DFT results

An inhibitor layer of butanethiol (bound by BuSH → C4H9S* + ½ H2) on bare Cu(110) (1.08 nm² cell) was studied in r2SCAN+rVV10 (remark: this method missed its lab check on layers' densities and losses), where its mean reaction energy of the molecules added between 5.6 and 6.5 per nm² equals -0.21 eV.
Within optB88-vdW//r2SCAN+rVV10, an inhibitor layer of trimethylamine (bound by NMe3 → C3H8N* + ½ H2) on bare W(110) (1.48 nm² cell) (remark: r2SCAN+rVV10 missed its lab check on layers' densities and losses) is found to have a mean reaction energy of the molecules added between 0 and 0.7 per nm² of -1.27 eV and a mean reaction energy of the molecules added between 0.7 and 1.3 per nm² of -1.12 eV.
An inhibitor layer of hexamethyldisilazane (bound by SiMe3(NHSiMe3) + H* → SiC3H9* + SiC3H11N) on non-crystalline HfO2 with 6.7 surface OH groups per square nanometer (A = 1.19 nm² per cell) was studied in r2SCAN+rVV10 (remark: this method missed its lab check on layers' densities and losses; one patch of a glass that a learned potential made; this layer may not form), where its mean reaction energy of the molecules added between 0 and 0.8 per nm² equals -0.84 eV, its mean reaction energy of the molecules added between 0.8 and 1.7 per nm² equals -0.86 eV, its mean reaction energy of the molecules added between 1.7 and 2.5 per nm² equals -0.55 eV and its mean reaction energy of the molecules added between 2.5 and 3.3 per nm² equals -0.28 eV.
An inhibitor layer of (diethylamino)trimethylsilane (bound by SiMe3(NEt2) + H* → SiC3H9* + C4H11N) on amorphous Al2O3 with 7.2 OH per nm² (1.11 nm² cell) was studied in HSE06-D3(BJ)//r2SCAN+rVV10 (remark: r2SCAN+rVV10 missed its lab check on layers' densities and losses; one patch of a glass that a learned potential made; the slab has a lower form; this layer may not form), where its mean reaction energy of the molecules added between 0 and 0.9 per nm² equals -1.25 eV, its mean reaction energy of the molecules added between 0.9 and 1.8 per nm² equals -1.24 eV, its mean reaction energy of the molecules added between 1.8 and 2.7 per nm² equals -1.08 eV and its mean reaction energy of the molecules added between 2.7 and 3.6 per nm² equals -0.39 eV.
Within r2SCAN+rVV10, an inhibitor layer of 1,3-dimethylimidazol-2-ylidene (bound by IMe + H* → C5H9N2*) on non-crystalline SiO2 with 4.1 surface OH groups per square nanometer (A = 1.45 nm² per cell) (remark: this method missed its lab check on layers' densities and losses; one more molecule would fit; one patch of a glass that a learned potential made; the slab has a lower form) is found to have a mean reaction energy of the molecules added between 0 and 0.7 per nm² of -2.24 eV and a mean reaction energy of the molecules added between 0.7 and 1.4 per nm² of -1.57 eV.
An inhibitor layer of 1,3-dimethylimidazol-2-ylidene (bound by IMe → C5H7N2* + ½ H2) on bare TiN(100) (1.78 nm² cell) was studied in RPBE//r2SCAN+rVV10 (remark: r2SCAN+rVV10 missed its lab check on layers' densities and losses), where its mean reaction energy of the molecules added between 3.4 and 3.9 per nm² equals 2.38 eV.